DFT results

Compound  Space group  Case  Theory  Result
Ba<sub>3</sub>CoMnO<sub>6</sub>  R-3c  -  PBE+U  cell length a 10.13 angstrom; c lattice constant 11.05 angstrom
InPS2  P-6m2  -  DFT (PBEsol)  density 4.457 g/cm3; nearest-neighbor distance averaged over all atoms 2.509 angstrom; cell length a 3.243 angstrom; c lattice constant 8.588 angstrom; ⟨d⟩ from the P site to its 6 NNs 2.429 angstrom
Al2TaNbO8  Cm  -  SevenNet-l3i5 (machine-learned potential)  mean atomic volume 12 Å^3/atom
InAlAsSb  Pmm2  -  HSE06 hybrid DFT  theoretical energy gap 0.9 eV
IrCo<sub>2</sub>NiSi<sub>4</sub>  Pm  -  DFT (PBEsol)  DOS near E<sub>F</sub> (about ±0.2 eV) 0.408 states/eV per atom
W<sub>3</sub>MoO<sub>12</sub>  Pmm2  -  WC  E<sub>form</sub> -2.2 eV per atom
Sc<sub>4</sub>AlInN<sub>6</sub>  C2/m  uniaxial [010] strain of -1%  DFT (PBEsol)  cell length a 5.481 angstrom; lattice parameter b 9.275 angstrom; c lattice constant 5.472 angstrom; density 5.143 g/cm3; nearest-neighbor distance averaged over all atoms 2.155 angstrom; minimum distance from N to its nearest neighbors 2.076 angstrom
Ni4Mn3Al  Im-3m  -  DFT (PBEsol)  DOS near E<sub>F</sub> (about ±0.2 eV) 0.800 states/eV per atom; spin polarisation in the vicinity of the Fermi level -43.54 %; single-crystal elastic constant C11 161.5 GPa; single-crystal elastic constant C12 174.7 GPa; single-crystal elastic constant C44 123.1 GPa; maximum spin magnetic moment on a single atom 3.308 μ_B